First-principles data

We ran r²SCAN on Mg3Y7Ge8 (space group P2_1, no. 4) and found that its shear modulus is 44 GPa and its Young's modulus is 111 GPa.

When the (0001) surface of SrZrTeO6 (space group P312) is calculated with r²SCAN, the semilocal electron affinity is 1.93 eV and the semilocal ionisation energy is 5.39 eV.